Computed values

Crystal; Space group; System; Theory; Ionization potential [eV]
La2STe2; Cmc2_1; (110) slab, 8.7 Å film; HSE06; 5.37
ZrTeS4; -; 2D sheet; PBEsol; 6.03